DFT results

IrAuSn4, (101) film, approximately 11 Å thick, {111} in cubic notation
functional: HSE06
work function: 4.24 eV